DFT results

Crystal, Space group, Functional, Remark, Net moment [μB/atom]
PaAl2, R-3m, PBE, -, 0.00
Cl6 Cu1 Fe1 K2, C2/m, r²SCAN+rVV10, -, 0.00
Ni2 O4 Ti1, Cmmm, r2SCAN, -, 0.00
V2H, I-42d, r2SCAN, -, 0.00
Ga4 Ni1 S4 Si1, I-4, r2SCAN, -, 0.00
Ca2 S5 Sc2, C2/m, PBE, -, 0.00
Bi1 Li2 Pd2, R-3m, r2SCAN, -, 0.00
Br2 Hg1, Pa-3, r²SCAN+rVV10, -, 0.00
O5 Pb3 Si1, R3, r²SCAN+rVV10, -, 0.00
As2 Cs2 Ni1, Immm, r2SCAN, the magnetic order is undecided, 0.00
Hg4 O4 S1, P1, r2SCAN, -, 0.00
NaCuS2, C2/m, HSE06, -, 0.00
Cl1 F4 H3 Si2, R3m, r²SCAN+D4, -, 0.00
ordered Hf0.5Zr0.5IrSn, P-6, r2SCAN, -, 0.00
Ag2 As1 Se4 Tl1, I-42m, r²SCAN+rVV10, -, 0.00
CuFeO(PO4), C2/c, r²SCANh, -, 0.00
As1 Li1 Sr1, P-6m2, HSEsol, -, 0.00
Cs2NaI3, Pnma, HSEsol, -, 0.00
Er5Ru2Zn2, I4/mmm, r2SCAN, 4f moments left out; the magnetic order is undecided, 0.05
Hf1 Pa1 Se4, P2/m, r2SCAN, the magnetic order is undecided, 0.17
Br4 Hg1 Rb2, P21, r²SCAN+rVV10, -, 0.00
Ta2Te, P4/nmm, r²SCAN+rVV10, -, 0.00
YFe3Co2, P6/mmm, r2SCAN, -, 1.80
Si3(PO4)N3, R3m, r2SCAN, -, 0.00